Computed values

Within HSE06, a vacancy of O next to a vacancy of Ti in anatase TiO2 (I41/amd) (remark: the host may rearrange around v_O–v_Ti(+2); a lower state of v_O–v_Ti(+2) may be missing; shallow levels aren't counted) is found to have a highest thermodynamically stable charge state of 2 e.
Within r2SCAN, the (21-30) surface plane of B8Nb7Ru6 (P6/m) (terminated by Nb (out of Nb3B2), with Ru, half a layer of Nb4B4, B, Ru, Ru, Nb2B2 (out of Nb3B2) and Ru beneath) is found to have an outward relaxation of surface Nb atoms relative to the slab center of -0.30 Å.